DD-PBE0 on r2SCAN geometries run on amorphous GeSe with one added W atom, EF halfway between the valence and conduction band edges (remark: not checked against measurements; a learned potential made the glass; no lower charge was tried) finished: most stable charge state = 0.00 e
DLPNO-CCSD(T)/CBS//B3LYP-D4 plus ωB97M-V/SMD solvation run on Si-Si scission by OH⁻(aq) (Si model cluster: Si(SiH₃)F₂-SiH₃), no added explicit water, 1 mol L⁻¹ etchant, associative reaction path (remark: this method missed its lab check; the change with temperature is unreliable; with so few waters the barrier may be far off) finished: log10 of the Eyring rate per bond in s⁻¹ (80 °C, 1 mol/L of etchant) = 8.1
HSE06 hybrid DFT run on diamond cubic Si [Fd-3m], (Zn_Si–Coᵢ) defect complex, M_tot = 1 μ_B at q = 0, M_tot = 2 μ_B at q = -1 (remark: the spin is unsure; such values missed their lab check) finished: emission width at 0 K (electron capture at charge 0) = 0.13 eV
HSE06 on r2SCAN geometries run on F-43m phase of AlSb with O-for-Sb substitution at 6.25% of the Sb positions (doping level 1.1×10²¹ cm⁻³), dopants neutral and periodically arranged, cell fixed at undoped r2SCAN+rVV10, Wyckoff site symmetry 3m, no SOC (remark: not checked against measurements) finished: share of the conduction band edge on O = 0.6 %, spin splitting of the conduction band edge (minority minus majority) = 0.049 eV
r2SCAN meta-GGA run on zircon (ZrSiO₄), Hᵢ, M_tot = 0 μ_B at q = +1, M_tot = 1 μ_B at q = 0 (remark: one charge is never the lowest (negative U); this method missed its lab check) finished: transition level above valence band (+1/0) = 5.03 eV, transition level below conduction band (+1/0) = 0.21 eV
rev-vdW-DF2 run on HCOOH adsorbed on Mo(321) precovered with 1.2 PhEt per nm², 1.67 nm² cell, PhEt: ethylbenzene (remark: this method missed its lab check on clean surfaces; the clean surface's cell may differ in width) finished: change in adsorption energy from the clean surface (positive if weaker) = -0.07 eV
rev-vdW-DF2 run on CH₃CH₂I* → CH₃CHI* + H* on Ru(0001) precovered with 5.9 CH₃/nm², slab area 1.02 × 10⁻¹⁴ cm² per cell (remark: the barrier may be too high, as the path starts above the reactants' lowest state) finished: C-H distance in the transition state (breaking bond) = 1.44 Å, magnitude of the transition state's imaginary frequency (rigid slab) = 852 cm-1, net Bader charge on the adsorbate in the transition state = -0.08 e, zero-point correction to the forward barrier = -0.15 eV
HSE06-D3(BJ)//r2SCAN+rVV10 run on (101) face of low cristobalite (SiO₂) bearing 4.9 F atoms per nm², etch step (*O)3SiF + CF3(g) → (*O)2SiF(CF3) + *O• (CF3• breaking the Si-O back bond, from the Si side), simulation box with 1.63 nm² in-plane area (remark: this method missed its lab check on barriers; a lower path may exist; semilocal DFT tends to lower or remove radicals' barriers) finished: activation barrier (from the adsorbed state) = 2.74 eV, transition-state energy (relative to the separated reactants) = 2.61 eV, reverse barrier = 0.27 eV, overall barrier (largest rise from any state to a later one) = 2.74 eV
HSE06 on r2SCAN geometries run on BAs [F-43m], Ge_As at the B core of the 90° Shockley partial dislocation, Burgers vector 1/6⟨112⟩, line along ⟨110⟩, glide plane (111), core structure: glide set, with the double-period reconstruction, one defect per 13.5 Å of line (remark: the same calculation in r2SCAN missed its lab check in Si; only the best place tried, as it's hardly bound or is repelled; includes the potential of a charged line, which depends on the cell) finished: binding energy to the dislocation (positive if they attract, charge -1) = -0.10 eV
r2SCAN meta-GGA run on V_O defect in the vicinity of the interface between Al₂O₃ and the As-terminated (001) surface of GaAs, 1.8 Å into the amorphous Al2O3 from interface 1, the upper As-terminated (001) face of GaAs against Al2O3, at a site bonded to 3 Al, Fermi level at the VBM of GaAs, against O2 molecules (remark: one site in one model; not checked against measurements) finished: formation energy (charge 0) = 6.28 eV, formation energy (charge -1) = 7.51 eV
PBEsol on r2SCAN geometries run on pristine GaAs(110) after an uptake of 1.5 Cl atoms nm⁻², recoil ejection of AsCl from the surface, whole AsCl group kicked along the outward surface normal, 3 As–Ga bonds to the surface, group's As atom 1.99 Å below the topmost atom, 1.35 nm² cell, 0 K (remark: not checked against measurements) finished: frozen-atom removal energy (to take neutral AsCl far away with every atom frozen) = 4.69 eV
r2SCAN+rVV10 run on bare Al(111) slab, C atom (in C8H13Pt; bonded to 3 H and Pt; one of 2 alike) of the adsorbed product of the step Pt(MeCp)Me3 → Pt(MeCp)Me2* + Me*, adsorbate coverage of 0.91 per nm² (remark: the product may have lower forms) finished: bond length C-H = 1.09 Å, bond length C-Pt = 2.06 Å, height above the adsorbate-free surface's top heavy atom = 3.3 Å
r2SCAN meta-GGA run on Se segregated to a substitutional site at the Σ5 (210)[001] STGB in fcc Cu, GB coverage: 1 Se/(0.14 nm²), loading: tension along the GB normal, T: 0 K, lateral lattice: fixed, bicrystal: 30 sites, min. width: 3.6 Å, GB spacing: 12 Å (remark: not checked against measurements; a rearranged structure's, as it gave way in part first, so it may depend much on the loading steps; usually a few % past an instability) finished: ideal tensile strength (the highest normal stress) = 14.5 GPa
r2SCAN ΔSCF on r2SCAN+rVV10 geometries run on fluorinated (-111) surface of monoclinic HfO₂ with 18.3 F atoms per nm², surface Hf atom (bonded to 4 F and O, and to N of the adsorbate; 0.1 Å above the adsorbate-free surface's top heavy atom) beside intact adsorbed Hf(NEtMe)4, adsorbate coverage of 0.76 per nm² (remark: its lab check passed, but had no case like this; the surface is metastable, as it has a lower form; a bond of the surface opens; less sure, as electrons probably drifted into a level that the hole pulls down; less sure for a transition metal in a compound) finished: core-level Hf 4f7/2 binding-energy shift (relative to the substrate's own line) = 0.35 eV, final-state (screening) part of the Hf 4f7/2 shift (relative to the substrate's own line) = 0.31 eV
ωB97X-D3(BJ) run on RhClF₅ + HCl → RhCl₂F₄ + HF (gas-phase protonolysis) finished: Rh-F distance (reacting bond in the first reactant) = 1.81 Å, Rh-F Mayer bond order (reacting bond in the first reactant) = 0.88, Hirshfeld charge on the Rh in the first reactant = 0.86 e, H-Cl distance (reacting bond in the second reactant) = 1.28 Å, H-Cl Mayer bond order (reacting bond in the second reactant) = 0.99
rev-vdW-DF2 run on atomic I adsorbed on Si-terminated tetragonal WSi2(112) precovered with 6.4 I per nm², 1.24 nm² cell (remark: the surface itself rearranges) finished: shortest bond from adsorbate I to surface Si = 2.56 Å, shortest bond from adsorbate I to surface W = 2.83 Å
HSE06 hybrid DFT run on sapphire (Al₂O₃), (Hf_Al–Zr_Al) defect complex, global-minimum configuration found for each charge state (remark: the supercell may bias an open shell's anisotropy; not checked against measurements) finished: lowest principal value of the elastic dipole (positive if it expands the crystal) (charge +1, Fermi level at the valence band top) = 32.5 eV, middle principal value of the elastic dipole (positive if it expands the crystal) (charge +1, Fermi level at the valence band top) = 36.2 eV, highest principal value of the elastic dipole (positive if it expands the crystal) (charge +1, Fermi level at the valence band top) = 36.2 eV
r2SCAN+rVV10 run on MgAl₂O₄ (amorphous), reaction Al-O + HF → Al-F + H-O of one molecule with one Al-O bond, at one 1.84 Å bond picked for a low transition state, with the attacked Al bonded to 5 O, and the leaving O to 2 Al and 1 Mg at angles of 94° and 141° to the bond, at the transition state (remark: a learned potential made the glass; the attacked bond doesn't fully break) finished: Bader charge of the attacked Al = 2.49 e, Bader charge of the leaving O = -1.63 e, Bader charge of the molecule's F = -0.83 e, Bader charge of the transferred H = 0.76 e
one-shot HSE06 on r2SCAN+rVV10 orbitals and geometries run on freestanding Hf₀.₅Zr₀.₅O₂ membrane with (111) faces and 10 cation layers, derived from the polar oIII polymorph (Pca2_1), c as the polar axis, Hf layers alternating with Zr layers, 45 Å² surface cell with 1 H⁺ bound to the negative side and 1 OH⁻ to the positive side (remark: not checked against measurements; sensitive to the arrangement of H; the k-mesh can miss a band edge) finished: ionisation energy (polarization's positive face) = 7.34 eV, ionisation energy (polarization's negative face) = 6.40 eV, electron affinity (polarization's positive face) = 2.35 eV, electron affinity (polarization's negative face) = 1.41 eV, calculated band gap (counting any surface states) = 4.99 eV
TASK on r2SCAN geometries run on heavily doped BAs (F-43m) with 1.56% substitution of B by Ge ([Ge] = 5.7×10²⁰ cm⁻³), neutral dopants on a regular lattice, r2SCAN cell of the dopant-free crystal, SOC off (remark: the same calculation in HSE06 missed its lab check) finished: calculated change in the band gap (undoped host with as many electrons in jellium) = -0.010 eV, optical effective mass (undoped host with as many electrons in jellium) = 0.312 m_e, unscreened plasma energy (undoped host with as many electrons in jellium) = 1.59 eV
PBE0-D3(BJ)//ωB97X-D3(BJ) run on reactant complex of the gas-phase ligand exchange SiH(N(CH3)2)3 + Al(CH3)3 → SiH(CH3)(N(CH3)2)2 + Al(N(CH3)2)(CH3)2, singlet state (remark: not checked against measurements) finished: enthalpy at 298 K relative to the separated reactants = -78.2 kJ/mol
r2SCAN on HSE06 geometries run on anatase TiO₂, Ni_Ti, charge -2, spin 1, about D2d symmetry, nucleus: Ti with 6 O at 1.86 to 2.03 Å, 2.99 Å from the atom with the most spin, mean of 4 alike finished: net spin on the atom (in its Voronoi cell) = 0.002 electrons
ωB97M-V/C-PCM//B3LYP-D4 run on aqueous cleavage of the Ge-Ge bond of GeH₂(OH)-GeH₃ (a cluster model of germanium) by F⁻ with NH₄⁺, reactants plus 3 explicit H2O, preformed etchant complex conc. 1 M, associative mechanism (remark: this method missed its lab check) finished: Gibbs energy of the reactant complex relative to the separated reactants (25 °C) = 28.8 kJ/mol, Gibbs energy of the first intermediate relative to the separated reactants (adduct, 25 °C) = 35.5 kJ/mol, Gibbs energy of the second transition state relative to the separated reactants (Ge-Ge breaks, 25 °C) = 110.0 kJ/mol, Gibbs energy of the second intermediate relative to the separated reactants (with the bond broken and a new group on the center, 25 °C) = 105.5 kJ/mol, Gibbs energy of the third transition state relative to the separated reactants (H transfer, 25 °C) = 118.6 kJ/mol, Gibbs energy of the product complex relative to the separated reactants (25 °C) = 28.2 kJ/mol
optB86b-vdW run on bilayer of H-MoSeTe (Te-Mo-Se from the bottom) on H-MoSeTe (Se-Mo-Te from the bottom) sliding from AbA BcB to AbA CaC stacking, stacking listed bottom to top, anions in uppercase (remark: not checked against measurements; sensitive to the choice of valence shells) finished: energy of a shear domain wall (Frenkel-Kontorova model) = 0.865 eV/nm, energy of a tensile domain wall (Frenkel-Kontorova model) = 1.376 eV/nm, width of a tensile domain wall (Frenkel-Kontorova model) = 5.98 nm
PBEsol on HSE06 geometries run on wurtzite ZnO [P6₃mc], (Ag_Zn–Liᵢ) defect complex, charge +1, spin 1/2, about Cs symmetry, nucleus: O with 3 Zn at 1.95 to 1.99 Å and 1 Ag at 2.03 Å, 2.03 Å from the atom with the most spin finished: isotropic ¹⁷O hyperfine coupling a = -9.31 MHz, axial ¹⁷O hyperfine coupling b (A∥ = a + 2b) = -21.7 MHz, quadrupole coupling eQVzz/h of ¹⁷O = -1.92 MHz, net spin on the atom (in its Voronoi cell) = 0.136 electrons
HSE06 hybrid DFT run on ordered In₀.₇₅Al₀.₂₅As [P-43m], Ag_In, ordered alloy (remark: spin-orbit coupling matters here, and is left out; may be too deep; less sure for a partly filled d or f shell) finished: transition level above valence band (0/-1) = 0.35 eV, transition level below conduction band (0/-1) = 0.69 eV
r2SCAN with a full core hole run on amorphous indium gallium zinc oxide with an atomic ratio of In:Ga:Zn = 1:2:1, O atom (neighbours Ga at 1.85 Å (which has 4 O), Ga at 1.90 Å (5 O), Ga at 2.05 Å (5 O)), pristine, quenched model 8, 1 eV broadening, energies calibrated against the measured ZnO peak (remark: such values missed their lab check; a learned potential made the glass) finished: onset of the O K-edge absorption (where the cross-section reaches 0.25 Mb) = 532.37 eV, centroid of the O K-edge absorption (over 528 to 548 eV) = 538.71 eV, peak energy of the O K-edge absorption (1st of 3 peaks) = 534.7 eV, peak energy of the O K-edge absorption (2nd of 3 peaks) = 539.0 eV, peak energy of the O K-edge absorption (3rd of 3 peaks) = 542.5 eV
harmonic transition-state theory on rev-vdW-DF2 run on reaction Ni(tmeda)Cl2* → Ni(CH3N(CH2)CH2CH2N(CH3)CH3)Cl2* + H* on Al/Ni-terminated NiAl(110) precovered with 7.3 CH3 per nm², 1.64 nm² cell, tmeda: tetramethylethylenediamine (remark: this method missed its lab check on clean surfaces' barriers; may be too fast, as any rise to the separated fragments isn't counted; further bonds break past the saddle) finished: log10 of the forward rate constant in s⁻¹ (200 °C) = 0.9, log10 of the forward rate constant in s⁻¹ (300 °C) = 3.0, log10 of the forward rate constant in s⁻¹ (400 °C) = 4.6
harmonic transition-state theory on optB88-vdW//rev-vdW-DF2 run on the reaction NiCp(NO)* → Ni(NO)* + (Cp)* on Al-terminated Ni2Al3(10-11) (remark: the same calculation in rev-vdW-DF2 missed its lab check on barriers; a ligand is bound by another atom than usual; it probably has a faster way to split; no saddle, and the path may rise further) finished: log10 of the backward rate constant in s⁻¹ (300 °C, per site at unit coverages) = 5.2
harmonic transition-state theory on optB88-vdW//rev-vdW-DF2 run on TiF₄* → TiF₃* + F* step on Al₃Ti(110) with Al termination and 15.0 F per nm² preadsorbed, slab area 1.4 × 10⁻¹⁴ cm² per cell (remark: the same calculation in rev-vdW-DF2 missed its lab check on clean surfaces' barriers; the layer has a lower arrangement that the search missed; the surface itself rearranges; the layer rearranges into a higher form than its reference, and a lower one may exist; may include a further rebuilding of the surface; a lower path, on which other bonds change too, may exist; only an estimate, as no saddle converged; may be too fast, as any rise to the separated fragments isn't counted) finished: log10 of the reaction probability per collision from the gas (300 °C, if the layer doesn't block it) = -20.5
PBEsol + non-self-consistent spin-orbit coupling on rescaled r2SCAN geometries run on PdSi [Pnma], free-standing 0.69 nm thick (010) film, 4 atomic layers finished: density of states at the Fermi level = 0.298 states/(eV atom)
r2SCAN+rVV10 run on polar orthorhombic (Pca21) ZrO2 with uncompensated vacancies on 1.56% of the O sites, (001) film at 0% biaxial strain, Zr32O63 cell, lowest unconstrained path found for polarization reversal in 32 formula units (remark: not checked against measurements; a path that begins at a vacancy wasn't tried) finished: switching barrier = 33.8 meV per formula unit